Simulation summary

With r2SCAN meta-GGA, we obtain for vulcanite cupric telluride (space group No. 59) a total magnetic moment per atom of 0.0 μB per atom.
Calculations on W11Mo2C13 (space group No. 187) with r2SCAN meta-GGA yield a total magnetic moment per atom of 0.0 μB per atom.
With r2SCAN meta-GGA, we obtain for RbFe(CN)3 (space group No. 160) a total magnetic moment per atom of 0.0 μB per atom.
Calculations on K4ZnS3 (space group No. 8) with r2SCAN meta-GGA yield a total magnetic moment per atom of 0.0 μB per atom.
Calculations on Mn6Ni16Ge7 (space group Fm-3m) with r2SCAN meta-GGA yield a total magnetic moment per atom of 0.0 μB per atom.
Calculations on NaTlF2 (space group No. 123) with r2SCAN meta-GGA yield a total magnetic moment per atom of 0.0 μB per atom.
With GGA-PBE, we obtain for ordered Rb0.5Li0.5Cl (space group No. 63) a total magnetic moment per atom of 0.0 μB per atom.
With r²SCAN+rVV10, we obtain for ZnScGaO4 (space group No. 160) a total magnetic moment per atom of 0.0 μB per atom.
With LAK, we obtain for BaCaZnP2 (space group No. 36) a total magnetic moment per atom of 0.0 μB per atom.
With r²SCAN+U, we obtain for Ca4UO5 (space group R-3m) (remark: the magnetic order is undecided) a total magnetic moment per atom of 0.4 μB per atom.
Calculations on Ba3MoO6 (space group No. 14) with r2SCAN meta-GGA yield a total magnetic moment per atom of 0.0 μB per atom.
With GGA-PBE, we obtain for NbNiB (space group No. 62) a total magnetic moment per atom of 0.0 μB per atom.